crystal	space group	system	theory	remark	result
CuAl6Ge2	P-62m	(10-10) surface	r2SCAN	-	E<sub>surf</sub> 0.60 J/m^2
trigonal VBO<sub>4</sub>	P3<sub>1</sub>21, no. 152	-	r2SCAN	-	crystal density 2.94 g/cm³; energy relative to competing phases 6 meV atom⁻¹; cohesive energy per atom 6.17 eV per atom
triclinic Fe<sub>3</sub>Al<sub>2</sub>Si<sub>3</sub>	P-1, no. 2	-	Boltzmann equation in the hybrid HSE06	-	proportion of lattice thermal conductivity due to interband phonon tunnelling at 300 K (Boltzmann transport, HSE06) 3.00 %; HSE06 Boltzmann-transport lattice thermal conductivity anisotropy (highest/lowest direction) at 300 K 1.24; LTC in the most thermally resistive direction at 300 K from the phonon Boltzmann equation at the HSE06 level 12.14 W/m-K; phonon ⟨Γ/ω⟩ at 300 K (HSE06, BTE) 0.60 %; orientation-averaged phonon thermal conductivity at 300 K calculated with the HSE06 hybrid functional 13.86 W/m-K
orthorhombic ZrSnO<sub>4</sub>	Pmmm, no. 47	temperature: 300	Boltzmann equation in r2SCAN	-	direction-averaged lattice contribution to the thermal conductivity at 300 K from Boltzmann transport theory at the r2SCAN level 24.03 W/m-K; r2SCAN BTE phonon thermal conductivity κ<sub>ph</sub> in the direction of poorest heat conduction at 300 K 20.51 W/m-K; κ<sub>L</sub>,max/κ<sub>L</sub>,min at 300 K (r2SCAN, BTE) 1.50; ⟨Γ/ω⟩ (phonon BTE, r2SCAN, 300 K) 1.30 %; fraction of the phonon thermal conductivity carried by interband tunneling at 300 K (r2SCAN BTE) 2.00 %
rhombohedral silicon monophosphide (SiP)	R3m, no. 160	(0001) surface plane	r2SCAN+rVV10	-	E<sub>surf</sub> 0.14 J/m^2
triclinic Rb<sub>12</sub>Th<sub>6</sub>Se<sub>19</sub>	P-1, no. 2	-	r2SCAN+rVV10	-	net magnetic moment μ 0.00 μB/atom
(110)-oriented cubic KBaHfWO<sub>6</sub> surface	F-43m, no. 216	-	r2SCAN+rVV10	-	WF 3.39 eV
rhombohedral RuLaBa3O6	R-3c, no. 167	-	r2SCAN	the magnetic order is undecided	net magnetic moment μ 0.00 μB/atom
orthorhombic LS2 (Li<sub>2</sub>Si<sub>2</sub>O<sub>5</sub>)	Imm2, no. 44	-	r2SCAN	-	Debye-averaged speed of sound 3.99 km/s; fastest elastic wave speed in any crystal direction 11.17 km/s; speed of the slowest acoustic mode in its slowest direction 1.91 km/s; polycrystalline acoustic impedance 18.0 MRayl; Cahill's glass limit of the phonon thermal conductivity at 300 K 1.34 W/m-K
orthorhombic magnesium cobaltite (MgCo<sub>2</sub>O<sub>4</sub>)	Pnma, no. 62	-	r2SCAN	-	maximum directional lattice thermal conductivity at 300 K from the Boltzmann transport equation with r2SCAN 26.05 W/m-K; r2SCAN lattice thermal conductivity to linear CTE ratio κ<sub>L</sub>/α at 300 K 1.99 MW/m
tetragonal Ag<sub>3</sub>AuIn<sub>2</sub>Ga<sub>2</sub>Te<sub>8</sub>	P-4, no. 81	temperature: 900, bands: hse06, carriers: holes, doping: 19	strained cells' levels (r2SCAN, without spin-orbit coupling)	-	valence-band deformation potential 2.7 eV
rhombohedral AlW(BO<sub>3</sub>)<sub>2</sub>	R-3, no. 148	-	r2SCAN+U	-	E<sub>f</sub> -2.62 eV per atom
trigonal Li<sub>3</sub>CaSi<sub>8</sub>	P-3m1, no. 164	-	r2SCAN	-	a* − b* 1.0
Y3AlN	Pm-3m	-	r2SCAN	-	crystal density 4.71 g/cm³; energy relative to competing phases -74 meV atom⁻¹; cohesive energy per atom 5.21 eV per atom; Fermi-level density of states 0.40 per eV per atom
hexagonal LiBaSb	P6<sub>3</sub>/mmc, no. 194	-	r2SCAN+rVV10	-	crystal density 4.66 g/cm³; energy relative to competing phases -69 meV atom⁻¹; cohesive energy per atom 3.36 eV per atom
rhombohedral NiGeO<sub>3</sub>	R-3, no. 148	-	HSE06	-	calculated energy band gap 4.76 eV
orthorhombic NaGeB<sub>3</sub>	Pnnm, no. 58	-	DD-r2SCANH with spin-orbit coupling	-	calculated energy band gap 3.34 eV
hexagonal VMoN<sub>2</sub>	P-6m2, no. 187	-	r2SCAN	-	line resistivity at 8 nm linewidth and 300 K (square cross-section, r2SCAN) 17.4 μΩ·cm
monoclinic Tl<sub>5</sub>SrTiVS<sub>8</sub>	P2<sub>1</sub>, no. 4	-	r2SCAN+rVV10	-	E<sub>f</sub> -1.03 eV per atom
BaMoO3	P4/mmm	-	r2SCAN+U	-	maximum local magnetic moment 1.04 Bohr magnetons; net magnetization 0.00 T; ferromagnetic stabilization energy relative to the lowest competing magnetic order -134 meV per magnetic atom
monoclinic BaW<sub>6</sub>Br<sub>3</sub>Cl<sub>11</sub>	P2<sub>1</sub>, no. 4	-	r2SCAN	-	crystal density 4.75 g/cm³; energy relative to competing phases 13 meV atom⁻¹; cohesive energy per atom 4.38 eV per atom
triclinic Fe<sub>9</sub>O<sub>10</sub>	P-1, no. 2	-	PBEsol+DMFT at 600 K with no U on the anions	with a gap that is probably too wide	E(α = 5 μm⁻¹) in DMFT (insulator) 3.5 eV; α(633 nm) from DMFT 0.0 per μm; DMFT reflectance at 633 nm 12 %; DMFT-calculated solar absorptivity at a film thickness of 200 nm 5 %
(001)-oriented tetragonal Pd<sub>3</sub>Ag<sub>2</sub>Au<sub>3</sub> surface	I-4m2, no. 119	-	r2SCAN	-	E<sub>surf</sub> 1.33 J/m^2
triclinic Na<sub>2</sub>CuTiO<sub>4</sub>	P-1, no. 2	-	r2SCAN+U, with HSE06's ε∞	-	maximum zone-center phonon frequency with LO-TO splitting 731 1/cm; static birefringence Δn(0) 3.31